MgCdZn2Si2O8 (C2) (-0.5% biaxial strain in the (010) plane) was studied in PBE0@PBE, where its calculated smallest direct gap equals 5.249 eV.
Within GW (G₀W₀@PBE), zinc-blende GaN (F-43m) is found to have a calculated band gap of 2.74 eV. As measured, GaN (F-43m) has a band gap of 3.3 eV (zincblende, 0 K, direct).
Within DFT (r2SCAN), Mn3PtO (P-4m2) (uniaxial [110] strain of +1.6%, laterally clamped) is found to have a net moment of 0.00 μB per atom.
Within PW91, an ultrathin sheet of ordered W0.5Mo0.5O3 (uniaxial ε = +2.4% along the shortest lattice translation) (remark: doubtful) is found to have an electron affinity of 7.09 eV.
ordered Ge0.5Si0.5O2 (F-43m) (in the ZrSiO4 lattice) was studied in DFT (PBEsol), where its lowest optical phonon at the zone centre (negative if imaginary) equals 168.1 cm⁻¹ and its mean electronic relative permittivity equals 2.572.
HfSiC2 (P3m1) (ordered, space group P3m1, 38% unlike pairs) was studied in MACE-MPA-0 (machine-learned potential), where its energy relative to the P3m1 order with 25% unlike pairs equals 52.53 meV/atom.
Within PBE0, Cd2GaTaP4 (Pmm2) (in the Cd2GaTaAs4 lattice) is found to have a calculated smallest direct gap of 1.704 eV.
CoNiGeSi (P21) ((010) biaxial strain, ε = -1.5%) was studied in SevenNet-0 (machine-learned potential), where its energy relative to the unstrained cell equals 3.540 meV/atom and its mean in-plane stress, positive in tension equals -3.192 GPa.